DFT results

crystal	symmetry	system	theory	result
aluminum niobate	Pbcn	-	r2SCAN	shear modulus 120.1 GPa; Young modulus 310 GPa
Fe3CoSb4	P-3m1	-	r2SCAN	maximum on-site magnetic moment 2.60 Bohr magnetons; magnetization 0.00 T; Fermi-level spin polarization magnitude 0.00 %; lowest energy among non-FM spin configurations, referenced to FM -29 meV per magnetic atom
ZrNb3Fe8	I-42d	(100) surface plane	r2SCAN	work function Φ 3.94 eV
RhTi4N3	R-3m	-	r2SCAN	B0 253 GPa
KGaSe2	I-4m2	(112) surface	r²SCAN+rVV10	specific surface energy 0.49 J/m²
CaGaSb2	P2_1/m	-	r2SCAN	net magnetization 0.00 μ_B/atom
W3N5	Cmcm	-	r2SCAN	volume 12.1 Å³/atom
AlSi3C3N	P3m1	(11-20) surface plane	r2SCAN	ionisation energy 5.13 eV
Mg2Zr5O12	P-1	-	r2SCAN	density 5.20 g/cm³; energy above the convex hull of competing phases 44 meV per atom; cohesive energy Ec 7.01 eV/atom
TiCrGe	P-62m	(20-21) surface	PBEsol	work function Φ 4.34 eV
cesium dibromoiodide	Pnma	(012) surface plane	r²SCAN+rVV10	specific surface energy 0.22 J/m²
FeAl2Si	P2_1/c	nonmagnetic calculation	r2SCAN	density 4.25 g/cm³; cohesive energy Ec 4.29 eV/atom; density of states at the Fermi energy 0.315 per eV per atom